Computed values

| compound | symmetry | system | functional | result |
|---|---|---|---|---|
| VCoPtPd | I-4m2 | - | PBEsol+DMFT | maximum dynamically screened moment of a d shell in the paramagnetic state 0.540 μ_B; largest instantaneous d-shell moment m_inst 1.935 μ_B; ratio of the quasiparticle effective mass to the band mass 1.614 |
| Pd2AuCu3 | P4/mmm | Zn dopant on a Pd site, on 1 of 8 sublattice sites | PBEsol | ΔE_sub -0.21 eV |